compound  method  remark  result
the reaction Al(CH3)2* + RuF5* → Al(CH3)2F* + RuF4* on Ru(0001)  harmonic transition-state theory on optB88-vdW//rev-vdW-DF2  the same calculation in rev-vdW-DF2 missed its lab check on barriers; only an estimate, as no saddle converged; a reactant or product has no intact minimum  log10 of the forward reaction rate per site in s⁻¹ at unit coverages and 200 °C 13.0; log10 of the forward reaction rate per site in s⁻¹ at unit coverages and 300 °C 13.1; log10 of the forward reaction rate per site in s⁻¹ at unit coverages and 400 °C 13.1
loss of one Cl atom from adsorbed AlCl2 to the Mo(111) surface, leaving AlCl* and Cl*  harmonic transition-state theory on RPBE//rev-vdW-DF2  -  log10 k_fwd (s⁻¹) at 200 °C 11.4; log10 k_fwd (s⁻¹) at 300 °C 11.6; log10 k_fwd (s⁻¹) at 400 °C 11.8; log10 of the site-normalized backward rate constant in s⁻¹ at unit coverages, 300 °C 9.4